tetragonal Si3Ge(110) [diamond structure (100)]/monoclinic aluminum niobate (001) by r2SCAN+rVV10 with HSE06 band edges => valence band step from AlNbO4 to Si3Ge 4.55 eV, conduction band step from AlNbO4 to Si3Ge 0.259 eV
cubic vanadium(110) on a hexagonal molybdenum diselenide (0001) substrate by r2SCAN+rVV10 with HSE06 band edges (remark: this method failed a lab check: a barrier's change between two metals on one substrate) => electron barrier height 0.660 eV, hole barrier height 0.742 eV
Si0.46875Ge0.4375Sn0.09375/Ge0.28125Si0.71875 interface (substrate: Si0.875Sn0.125(001)) by HSE06 + SOC => conduction band step from Si0.46875Ge0.4375Sn0.09375 to Ge0.28125Si0.71875 -0.279 eV, valence band step from Ge0.28125Si0.71875 to Si0.46875Ge0.4375Sn0.09375 0.330 eV, calculated energy gap of Si0.46875Ge0.4375Sn0.09375 0.753 eV, calculated energy gap of Ge0.28125Si0.71875 0.803 eV
trigonal magnesium bromide (0001)/orthorhombic strontium hydride (001) by r2SCAN+rVV10 with HSE06 band edges => valence band step from SrH2 to MgBr2 -3.06 eV, conduction band step from SrH2 to MgBr2 -1.81 eV
film of hexagonal Nb2AlC(0001) on hexagonal chromium aluminum carbide (0001) by r2SCAN+rVV10 => work per unit area to separate the interface into two free surfaces 5.38 J/m2, shortest interatomic distance across the interface 2.48 angstrom, Φ(Nb2AlC) − Φ(Cr2AlC) 0.00227 eV
β-Ga1.5Al0.5O3/β-Al0.75In0.5Ga0.75O3 interface (substrate: β-Ga2O3(−201)) by a dielectric-dependent hybrid + SOC => conduction band step from β-Ga1.5Al0.5O3 to β-Al0.75In0.5Ga0.75O3 -0.129 eV, calculated energy gap of β-Ga1.5Al0.5O3 5.41 eV, calculated energy gap of β-Al0.75In0.5Ga0.75O3 4.97 eV
Ti3MoN4 in Pm-3m by r²SCAN => density 6.37 g/cm³, signed distance to the hull of all other phases (positive above) 95 meV/atom, cohesive energy per atom 6.35 eV per atom, density of states at the Fermi energy 0.56 per eV per atom
cubic aluminum(100) on an orthorhombic barium titanate (100) substrate by r2SCAN+rVV10 with HSE06 band edges (remark: this method failed a lab check: a barrier's change between two metals on one substrate) => electron barrier height 0.335 eV, hole barrier height 3.18 eV